First-principles data

| formula | space group | method | heat of formation [eV atom⁻¹] |
|---|---|---|---|
| ThNb3O6 | No. 182 | r²SCAN | -2.87 |
| KYHf2N4 | No. 166 | r²SCAN | -1.69 |
| BaSrO2 | R-3m | HSE06 | -2.64 |
| LaInTe | No. 129 | PBEsol | -1.01 |
| NaDy2TaO6 | R3 | r2SCAN+rVV10 | -3.40 |
| BaZn4Se5 | No. 115 | r2SCAN+rVV10 | -1.10 |
| Ni2Al3Si | P-4m2 | r²SCAN | -0.49 |
| Cu7Be6 | I4/mmm | r²SCAN | -0.10 |